YCuZrS<sub>4</sub> (space group Imma) by DFT-r2SCAN (remark: may be too low, without LO-TO splitting) → ω<sub>max</sub> 361 cm⁻¹
CsC<sub>3</sub>N<sub>3</sub>Se<sub>3</sub> (space group C2/c) by r2SCAN+rVV10 → ω<sub>max</sub> 2194 cm⁻¹, highest zone-center longitudinal optical phonon frequency 2194 cm⁻¹, mean phonon frequency 404 cm⁻¹, Debye temperature Θ<sub>D</sub> based on the mean phonon frequency ⟨ω⟩ 776 K, largest phonon band gap 1582 cm⁻¹, energy of zero-point lattice vibrations 75.2 meV/atom
AgPt<sub>2</sub>F<sub>11</sub> (space group I4/mcm) by DFT-r2SCAN (remark: has imaginary modes; may be too low, without LO-TO splitting) → ω<sub>max</sub> 685 cm⁻¹
Bi<sub>2</sub>FeO(SeO<sub>3</sub>)<sub>2</sub>Cl<sub>3</sub> (space group P2<sub>1</sub>/m) by r2SCAN+U+rVV10 → ω<sub>max</sub> 844 cm⁻¹, highest zone-center longitudinal optical phonon frequency 840 cm⁻¹, mean phonon frequency 288 cm⁻¹, Debye temperature Θ<sub>D</sub> based on the mean phonon frequency ⟨ω⟩ 553 K, largest phonon band gap 79 cm⁻¹, energy of zero-point lattice vibrations 53.6 meV/atom
YMg<sub>2</sub>Ni<sub>9</sub> (space group R-3m) by DFT-r2SCAN → ω<sub>max</sub> 348 cm⁻¹, mean phonon frequency 197 cm⁻¹, Debye temperature Θ<sub>D</sub> based on the mean phonon frequency ⟨ω⟩ 378 K, largest phonon band gap 0 cm⁻¹, energy of zero-point lattice vibrations 36.6 meV/atom, isochoric specific heat capacity (298 K) 0.414 kJ/(kg K)
Rb<sub>2</sub>Zr<sub>3</sub>OF<sub>12</sub> (space group R-3m) by DFT-r2SCAN → ω<sub>max</sub> 683 cm⁻¹, highest zone-center longitudinal optical phonon frequency 679 cm⁻¹, mean phonon frequency 279 cm⁻¹, Debye temperature Θ<sub>D</sub> based on the mean phonon frequency ⟨ω⟩ 535 K, largest phonon band gap 48 cm⁻¹, energy of zero-point lattice vibrations 51.9 meV/atom
LuBi2O4I (space group P4/mmm) by DFT-r2SCAN → ω<sub>max</sub> 578 cm⁻¹, mean phonon frequency 245 cm⁻¹, Debye temperature Θ<sub>D</sub> based on the mean phonon frequency ⟨ω⟩ 469 K, largest phonon band gap 0 cm⁻¹, energy of zero-point lattice vibrations 45.5 meV/atom, isochoric specific heat capacity (298 K) 0.219 kJ/(kg K)
TiO<sub>2</sub>-B by DFT-r2SCAN → ω<sub>max</sub> 1032 cm⁻¹, highest zone-center longitudinal optical phonon frequency 1032 cm⁻¹, mean phonon frequency 395 cm⁻¹, Debye temperature Θ<sub>D</sub> based on the mean phonon frequency ⟨ω⟩ 757 K, largest phonon band gap 0 cm⁻¹, energy of zero-point lattice vibrations 73.4 meV/atom [measured: TiO2 (phase not stated): Debye temperature = 760 K (limit as T approaches 0 K)]
CaMgSi (space group Pnma) by DFT-r2SCAN (remark: may be too low, without LO-TO splitting) → ω<sub>max</sub> 323 cm⁻¹
NaCrSe<sub>2</sub> (space group R-3m) by DFT-r2SCAN → ω<sub>max</sub> 283 cm⁻¹, highest zone-center longitudinal optical phonon frequency 280 cm⁻¹, mean phonon frequency 166 cm⁻¹, Debye temperature Θ<sub>D</sub> based on the mean phonon frequency ⟨ω⟩ 318 K, largest phonon band gap 0 cm⁻¹, energy of zero-point lattice vibrations 30.9 meV/atom
Cr<sub>2</sub>ZrO<sub>8</sub> (space group Pmn2<sub>1</sub>) by DFT-r2SCAN → ω<sub>max</sub> 1091 cm⁻¹, highest zone-center longitudinal optical phonon frequency 1090 cm⁻¹, mean phonon frequency 408 cm⁻¹, Debye temperature Θ<sub>D</sub> based on the mean phonon frequency ⟨ω⟩ 782 K, largest phonon band gap 348 cm⁻¹, energy of zero-point lattice vibrations 75.8 meV/atom
Bi<sub>2</sub>MgS<sub>4</sub> (space group C2/m) by DFT-r2SCAN → ω<sub>max</sub> 347 cm⁻¹, highest zone-center longitudinal optical phonon frequency 347 cm⁻¹, mean phonon frequency 174 cm⁻¹, Debye temperature Θ<sub>D</sub> based on the mean phonon frequency ⟨ω⟩ 334 K, largest phonon band gap 7 cm⁻¹, energy of zero-point lattice vibrations 32.3 meV/atom
LuNb<sub>6</sub>Cl<sub>18</sub> (space group R-3) by r2SCAN+rVV10 (remark: may be too low, without LO-TO splitting) → ω<sub>max</sub> 379 cm⁻¹
HfTi<sub>2</sub>Ni<sub>4</sub>Sb<sub>4</sub> (space group I-42m) by DFT-r2SCAN → ω<sub>max</sub> 288 cm⁻¹, highest zone-center longitudinal optical phonon frequency 288 cm⁻¹, mean phonon frequency 184 cm⁻¹, Debye temperature Θ<sub>D</sub> based on the mean phonon frequency ⟨ω⟩ 353 K, largest phonon band gap 0 cm⁻¹, energy of zero-point lattice vibrations 34.2 meV/atom
RhSbO<sub>4</sub> (space group I4<sub>1</sub>md) by DFT-r2SCAN → ω<sub>max</sub> 776 cm⁻¹, mean phonon frequency 409 cm⁻¹, Debye temperature Θ<sub>D</sub> based on the mean phonon frequency ⟨ω⟩ 785 K, largest phonon band gap 166 cm⁻¹, energy of zero-point lattice vibrations 76.1 meV/atom, isochoric specific heat capacity (298 K) 0.370 kJ/(kg K)
silver scandium gallium selenide (Ag2ScGaSe4) (space group I-4, no. 82) by r2SCAN+rVV10 → ω<sub>max</sub> 308 cm⁻¹, highest zone-center longitudinal optical phonon frequency 308 cm⁻¹, mean phonon frequency 140 cm⁻¹, Debye temperature Θ<sub>D</sub> based on the mean phonon frequency ⟨ω⟩ 268 K, largest phonon band gap 28 cm⁻¹, energy of zero-point lattice vibrations 26.0 meV/atom